First-principles data

Calculations on zirconium palladium silicide (Zr₂PdSi₂) in #71 with DFT-HSE06 yield a density of states within about 0.2 eV of the Fermi level of 0.447 states/eV per atom, a shear modulus (Hill average) of 101.9 GPa, a Young's modulus (Hill average) of 253.0 GPa, a Poisson's ratio (Hill average) of 0.242, a longitudinal speed of sound in a polycrystal of 6.637 km/s and a transverse speed of sound in a polycrystal of 3.873 km/s.
With WC, we obtain for HfCu2In in Fm-3m a density of states within about 0.2 eV of the Fermi level of 0.329 states/eV per atom and a mean Fermi velocity of 7.193 10⁵ m/s.
With LDA+SOC, we obtain for AlZn3 in Pm-3m (on the lattice of AlPd3) a density of states within about 0.2 eV of the Fermi level of 0.294 states/eV per atom and a mean Fermi velocity of 13.65 10⁵ m/s.
Calculations on Mn₂Fe₂HfZrSi₄ in #21 with DFT-HSE06 yield a density of states within about 0.2 eV of the Fermi level of 0.282 states/eV per atom, a spin polarisation near the Fermi level of -18.59 % and a largest spin moment on one atom of 3.592 μB.
With DFT-PBEsol, we obtain for YZn2Ga2 in I4/mmm (at 4.5 GPa) a density of states within about 0.2 eV of the Fermi level of 0.231 states/eV per atom.
With rSCAN, we obtain for lead beryllium sulfide (Pb₃Be₂S₅) in #166 a density of states within about 0.2 eV of the Fermi level of 0.067 states/eV per atom.
Calculations on nickel gallium arsenide (Ni₅GaAs) in #123 with DFT-PBEsol yield a density of states within about 0.2 eV of the Fermi level of 0.216 states/eV per atom, a shear modulus (Hill average) of 85.49 GPa, a Young's modulus (Hill average) of 223.8 GPa, an elastic constant C11 of 280.5 GPa, an elastic constant C12 of 139.5 GPa and an elastic constant C13 of 161.0 GPa.
Calculations on scandium titanium carbide (Sc₄TiC₄) in #87 with MS2 yield a density of states within about 0.2 eV of the Fermi level of 0.651 states/eV per atom.